Computed values

| formula | symmetry | case | functional | remark | result |
|---|---|---|---|---|---|
| clean Mo(110) | - | Ru atom (bonded to 5 O, and to 2 Mo of the surface) of intact adsorbed Ru(acac)3, coverage 0.65 per nm² | r2SCAN ΔSCF on r2SCAN+rVV10 geometries | its lab check passed, but had no case like this; partly dissociated, with a bond stretched by over 18%; its calibration, in a metal, may not carry over; at best metastable, as a reacted form is lower; less sure for a transition metal in a compound | binding energy of the Ru 3d5/2 photoemission line (zero at the Fermi level, calibrated using one measured line) 280.33 eV |
| adsorbate-free wurtzite-structure ZnO(10-10) | - | ordered monolayer of the thiol C6H6S (R-SH → RS* + H*, R = phenyl, H* on a surface anion), 2.39 molecules per nm², 2 per cell | optB88-vdW on rev-vdW-DF2 geometries | this kind of calculation missed its lab check; such changes were mostly too negative | ΔWF upon coating (vacuum-level offset, band bending not included) -0.43 eV |
| W_i in CDO (SiCOH), CH3/Si = 2/3 | - | charge 0, mean over cells' lowest sites | r2SCAN meta-GGA | the glass is a bond-switching model | atoms-in-molecules (AIM) charge on W 1.71 e; total spin moment of the cell 0.5 μ_B |
| polar orthorhombic (Pca21) HfO2 with Y on 6.25% of the cation sites and Ta on 6.25% of the cation sites | - | (001) film at 0% biaxial strain, one quasi-random Hf28Y2Ta2O64 cell, lowest unconstrained path found for polarization reversal in 32 formula units | DFT-LDA | not checked against measurements | energy barrier for polarization reversal 36.9 meV per formula unit |
| reaction Ni(iPr-dad)2* → Ni(CH3CH(CH3)NCHCHNC(CH3)CH3)(iPr-dad)* + H* on Ni/Si-terminated NiSi(111) precovered with 3.9 CH3 per nm² | - | 1.54 nm² cell, iPr-dad: 1,4-diisopropyl-1,4-diazabutadiene | RPBE//rev-vdW-DF2 | it binds differently on the clean surface | ΔΔE_TS (covered − clean, each vs. gas phase) 1.34 eV |
| gas-phase dissociation B(NH2)(NHtBu)2⁺ → B(NH2)(NHtBu) + NHtBu⁺ (rearranged) | - | - | ωB97M-V//ωB97X-D3(BJ) | not checked against measurements | dissociation energy (T = 0 K) 2.22 eV |
| reaction Ru(C6H6)(tmm)* → Ru(C6H6)* + tmm* on Ru(0001) precovered with 10.1 H per nm² | - | 1.59 nm² cell, tmm: trimethylenemethane | rev-vdW-DF2 | this method missed its lab check on clean surfaces' barriers; the barrier may be too high, as the path starts above the reactants' lowest state; the search may have missed a lower arrangement of the layer; the path may rise further; any barrier to entering the layer is left out; only an estimate, as no saddle converged | ETS relative to the gas-phase reactant -0.68 eV |
| gaseous Ni(dmamp)2 | - | name: bis(1-dimethylamino-2-methyl-2-propoxo)nickel | G0W0@ωB97X-D3(BJ)//ωB97X-D3(BJ) | not checked against measurements | binding energy of occupied level 13, counted from the highest, with levels of like energy grouped 12.3 eV; binding energy of occupied level 14, counted from the highest, with levels of like energy grouped 12.6 eV; binding energy of occupied level 15, counted from the highest, with levels of like energy grouped 13.3 eV; binding energy of occupied level 16, counted from the highest, with levels of like energy grouped 13.9 eV; binding energy of occupied level 17, counted from the highest, with levels of like energy grouped 14.3 eV; binding energy of occupied level 18, counted from the highest, with levels of like energy grouped 14.7 eV |
| single interstitial Ru atom in a-SiBCN:H with 8% H | - | charge 0, mean over cells' lowest sites | r2SCAN meta-GGA | not checked against measurements; the glass is a bond-switching model; the guest binds to a flaw of the glass in some cells; the glass settled further in some cells | E_sol (ref. bulk Ru) 1.41 eV; solution energy (atomic Ru reference) -4.86 eV |
| the reaction CH3OH* → CH2OH* + H* on Al/Cu-terminated θ-CuAl2(101) | - | - | rev-vdW-DF2 | this method missed its lab check | barrier height from the adsorbed reactant to the transition state 1.75 eV; ETS relative to the gas-phase reactant 1.01 eV |
| amorphous indium-zinc oxide (5:1 In:Zn) | - | O atom (neighbours In at 2.07 Å (which has 5 O), In at 2.09 Å (5 O), In at 2.12 Å (5 O)), defect-free, quenched sample 7, 1 eV broadening, energy scale calibrated to ZnO's measured peak | r2SCAN with half a core hole | not checked against measurements; a learned potential made the glass | O K-edge absorption cross section at the 1st of 3 peaks 0.97 Mb; cross section at the 2nd of 3 maxima in the O K-edge NEXAFS 1.23 Mb; σ_abs at the 3rd of 3 O K-edge peaks 0.51 Mb |
| a single Mg adatom on Si(100)-(2×1), with one OH and one H on each dimer, and every OH on the same side of the row | - | - | DFT (PBEsol) | the same calculation in r2SCAN+rVV10 missed its lab check on metal adatoms; the adatom is only metastable, as it can react with the surface | adatom adsorption energy E_ads (gas-phase atom as zero, negative if bound) -0.991 eV |
| interfacial Ti at coincident Ru(0001)/TaN(0001) (WC type, N-terminated) | - | one solute atom per 1.01 nm², matched at 16:13 surface cells, rotated by 13.9°, TaN strained by 2.2% and 2.2% | RPBE | not checked against measurements; an idealized interface, with no sites tried inside the TaN | solute binding energy at the most stable site relative to a substitutional site in bulk Ru, negative if bound -2.09 eV |
| alpha-quartz SiO2 | P3221, trigonal | pair made of a silicon vacancy and a hydrogen interstitial (V_Si–H_i), in its lowest form at each charge | r2SCAN meta-GGA | depends on the cell's size; not checked against measurements | relaxation volume (charge state +1, electron reservoir at the VBM) -1.0 Å³; charge-state +1 relaxation volume, Fermi level pinned to the conduction band edge 13.9 Å³ |
| the reaction SiH2I2* → SiHI2* + H* on Si-terminated CoSi2(111) precovered with 5.4 Co per nm² | - | 1.12 nm² cell | r2SCAN+rVV10//rev-vdW-DF2 | the same calculation in rev-vdW-DF2 missed its lab check on clean surfaces' barriers; may include the slab's own magnetism; no saddle was found on the path; it binds differently on the clean surface; the clean surface's value is doubtful | gas-referenced peak energy of the proposed pathway relative to that on the bare surface -2.56 eV |
| inward hopping of F at the Si termination of IrSi(011) | - | axes b < a < c, the most weakly bound atom of an adsorbed layer of 5.1 F atoms/nm² (4 per cell), with the others left on the surface, from its most stable site up to 2.15 Å deep to that 2.15 to 4.3 Å deep | RPBE + harmonic transition-state theory on rescaled rev-vdW-DF2 geometries and vibrations | not checked against measurements; a host atom moved far off its site; a whole plane shifted sideways, so it may depend on the slab's size | log10 of the rate coefficient in 1/s at 200 °C -3.6; log10 of the rate coefficient in 1/s at 300 °C -0.8; log10 of the rate coefficient in 1/s at 400 °C 1.1 |